Crystal, Space group, Theory, Remark, Result
Pd3 S2, "R32, No. 155", LDA, -, "near-Fermi-level density of states (DOS, window half-width ≈ 0.2 eV) 0.322 states/eV per atom"
NaGeP, R3m, SevenNet-l3i5+D3(BJ) (machine-learned potential), without LO-TO splitting, ω_max(Γ) 377 1/cm